| Formula | Space group | Case | Functional | Result |
|---|---|---|---|---|
| tetragonal Al₄Au₃PdSr₂ | P4̄m2, no. 115 | - | r²SCAN | free-carrier plasma frequency 4.8 eV; square root of the mean-square Fermi velocity 0.65 ×10⁶ m/s; DOS at E_F summed over both spin channels 0.43 per eV per atom; λ_ep 0.48; transport EPC parameter 0.50; λ_tr-weighted median phonon energy 8.9 meV |
| triclinic AgInS₅Zn₃ | P1, no. 1 | - | r2SCAN+SOC | thermopower S (undoped, T = 900 K) -797 μV/K |
| rhombohedral F₆KRh | R3̄, no. 148 | - | r²SCAN | √⟨u²⟩ per Cartesian component for K at 298 K 0.178 Å; √⟨u²⟩ per Cartesian component for Rh at 298 K 0.134 Å; √⟨u²⟩ per Cartesian component for F at 298 K 0.184 Å |
| ErPO4 | I41/amd | at 300 K | r²SCAN | a-axis lattice thermal conductivity of a single 100 nm grain 8.0 W/m-K; intragrain lattice thermal conductivity along b for a grain size of 100 nm 8.0 W/m-K; single-grain lattice thermal conductivity κ_l (c axis, 100 nm grain) 9.8 W/m-K |